Calculated properties

We ran r2SCAN on FeS in P-6m2 (remark: not the ground state; doubtful) and found that its K<sub>0</sub> is 95 GPa. As measured, FeS (phase not stated) has a bulk modulus of 73 GPa. When ZrPd<sub>5</sub>Ga in P4/mmm is calculated with r2SCAN, the K<sub>0</sub> is 167 GPa. When ordered In<sub>0.8</sub>Al<sub>0.2</sub>P<sub>0.4</sub>Sb<sub>0.6</sub> in Imm2 (same cell size and shape as In<sub>4</sub>AlAs<sub>2</sub>Sb<sub>3</sub>) is calculated with r2SCAN, the K<sub>0</sub> is 45 GPa. We ran SevenNet-l3i5 (machine-learned potential) on Ni<sub>4</sub>Rh in I4/m and found that its K<sub>0</sub> is 236 GPa. We ran r2SCAN on CrCo3 in Pm-3m and found that its K<sub>0</sub> is 293 GPa. We ran PBEsol on SrVFeP<sub>2</sub> in I-4m2 and found that its K<sub>0</sub> is 78 GPa. We ran MACE-MPA-0 (machine-learned potential) on Fe<sub>2</sub>Au<sub>5</sub>Si in Pbam (same cell size and shape as Fe<sub>2</sub>Rh<sub>5</sub>Si) and found that its K<sub>0</sub> is 284 GPa. When Sr<sub>2</sub>BiI in P4/mmm (same cell size and shape as Ca<sub>2</sub>BiI) is calculated with PBEsol, the K<sub>0</sub> is 50 GPa. When Ti<sub>2</sub>Cr<sub>2</sub>C<sub>3</sub> in R-3m is calculated with PET-OMat-S (machine-learned potential) (remark: doubtful: the cell is unstable against strain in DFT), the K<sub>0</sub> is 168 GPa. We ran HSE06 on PtNi<sub>2</sub>Cu<sub>2</sub>Al<sub>5</sub> in P4mm and found that its K<sub>0</sub> is 150 GPa. We ran MACE-MPA-0 (machine-learned potential) on CoAuCu<sub>4</sub>Sn<sub>6</sub> in P-3m1 and found that its K<sub>0</sub> is 77 GPa. We ran r2SCAN on MnRhNiAl in Pmmm and found that its K<sub>0</sub> is 179 GPa. We ran SevenNet-0 (machine-learned potential) on Zr<sub>6</sub>CBi in R-3 and found that its K<sub>0</sub> is 79 GPa. When AsAl<sub>2</sub>CNO in R-3m is calculated with MACE-MPA-0+D3(BJ) (machine-learned potential), the K<sub>0</sub> is 172 GPa. When Ag<sub>3</sub>Sn<sub>5</sub> in Pmmm is calculated with PBEsol, the K<sub>0</sub> is 69 GPa. We ran r2SCAN on ZrCu4Cd in F-43m and found that its K<sub>0</sub> is 142 GPa. When ZrPtNi<sub>3</sub>Pd in Cc is calculated with EAM (force field), the K<sub>0</sub> is 193 GPa. When HgInPTe in R3m is calculated with PET-OMat-S (machine-learned potential), the K<sub>0</sub> is 42 GPa. When Ti3W in Immm is calculated with r2SCAN, the K<sub>0</sub> is 140 GPa. We ran PET-MAD-S 1.6 (machine-learned potential) on ordered In<sub>0.5</sub>Ga<sub>0.5</sub>P<sub>0.5</sub>Sb<sub>0.5</sub> in P222<sub>1</sub> (same cell size and shape as InAlPSb) and found that its K<sub>0</sub> is 54 GPa. When Ba<sub>2</sub>CaS<sub>3</sub> in P-3m1 is calculated with r2SCAN, the K<sub>0</sub> is 49 GPa. We ran MACE-MPA-0 (machine-learned potential) on Zn<sub>2</sub>InPN<sub>4</sub> in I-4 and found that its K<sub>0</sub> is 144 GPa. We ran PBEsol on MgGa<sub>2</sub>Te<sub>4</sub> in Ama2 and found that its K<sub>0</sub> is 29 GPa. When CaLu3Se4 in Cmmm (on the lattice of CaLa3Se4) is calculated with SevenNet-0 (machine-learned potential), the K<sub>0</sub> is 27 GPa. When Y<sub>4</sub>CuO<sub>7</sub> in C2/m is calculated with MACE-MPA-0 (machine-learned potential), the K<sub>0</sub> is 137 GPa. We ran PET-MAD-S 1.6+D3(BJ) (machine-learned potential) on ordered Cd<sub>0.25</sub>Hg<sub>0.75</sub>S in R3m and found that its K<sub>0</sub> is 58 GPa. We ran PET-OMat-S (machine-learned potential) on ordered ZnSnAs<sub>1.5</sub>P<sub>0.5</sub> in C2 and found that its K<sub>0</sub> is 55 GPa. We ran PBEsol on ordered Ru<sub>2</sub>Si<sub>0.5</sub>Ge<sub>0.5</sub> in Pmn2<sub>1</sub> and found that its K<sub>0</sub> is 273 GPa. When VGe<sub>2</sub> in Fddd is calculated with PET-OMAD-S (machine-learned potential), the K<sub>0</sub> is 141 GPa. We ran SevenNet-0 (machine-learned potential) on Zr<sub>3</sub>N in P6<sub>3</sub>22 (same cell size and shape as Zr<sub>3</sub>O) and found that its K<sub>0</sub> is 141 GPa. When SrCuZnAs2 in C2 is calculated with PET-OMAD-S (machine-learned potential), the K<sub>0</sub> is 61 GPa. When Cr<sub>4</sub>HfSe<sub>8</sub> in P-3m1 is calculated with SevenNet-l3i5 (machine-learned potential), the K<sub>0</sub> is 51 GPa.